BaSrTe2O6 (R-3) / MACE-MPA-0+D3(BJ) (machine-learned potential) / enthalpy of formation -2.07 eV atom⁻¹
RuAl2 (I4/mmm) / r²SCAN / enthalpy of formation -0.76 eV atom⁻¹